Simulation summary

[PET-OMAD-S+D3(BJ) (machine-learned potential)] ordered HgTe0.5S0.5 (No. 1): energy of formation = -0.14 eV/atom
[PBEsol] gadolinium chromium oxide GdCrO3 (No. 62) (remark: not the ground state): energy of formation = -2.82 eV/atom
[r2SCAN+SOC] Nb-Pt-Ga compound Nb6PtGa (No. 139) (remark: doubtful: it includes the strain energy of another functional's geometry): energy of formation = -0.27 eV/atom
[r2SCAN+SOC] AgPd5Al9 (R3) (remark: doubtful: it includes the strain energy of another functional's geometry): energy of formation = -0.68 eV/atom
[AM05] AgAu5O4 (C2/m): energy of formation = 0.09 eV/atom
[SCAN] ordered Na0.5Li1.5MnBr2Cl2 (No. 6) (remark: doubtful: it includes the strain energy of another functional's geometry): energy of formation = -1.74 eV/atom
[HSE06] ordered Sn0.125Ge0.6875Si0.1875 (No. 6): energy of formation = 0.05 eV/atom
[HSE06] lanthanum platinum gold germanide La2PtAuGe4 (No. 2) (remark: doubtful: it includes the strain energy of another functional's geometry): energy of formation = -0.89 eV/atom
[PBEsol] ordered PbS0.75Se0.25 (No. 59): energy of formation = -0.55 eV/atom
[r2SCAN-L] niobium selenide Nb2Se (No. 129) (remark: doubtful: it includes the strain energy of another functional's geometry): energy of formation = -0.56 eV/atom
[r2SCAN+SOC] ordered LaZnSi0.5Ge0.5 (No. 12) (remark: doubtful: it includes the strain energy of another functional's geometry): energy of formation = -0.76 eV/atom
[rSCAN] platinum iodide PtI3 (No. 15) (remark: doubtful: it includes the strain energy of another functional's geometry): energy of formation = -0.37 eV/atom; vs measured: Pt2I6 (phase not stated): formation enthalpy = -168 kJ/mol
[r2SCAN+SOC] Sr-Pt-Sn compound Sr2PtSn6 (No. 164) (remark: doubtful: it includes the strain energy of another functional's geometry): energy of formation = -0.50 eV/atom
[HSE06] Pd-Zn compound PdZn8 (No. 139) (remark: doubtful: it includes the strain energy of another functional's geometry): energy of formation = -0.16 eV/atom
[LDA] manganese silicide MnSi2 (No. 139) (remark: doubtful: it includes the strain energy of another functional's geometry): energy of formation = -0.38 eV/atom
[r²SCAN] Fe-Co-Pt compound Fe4CoPt3 (No. 139): energy of formation = -0.26 eV/atom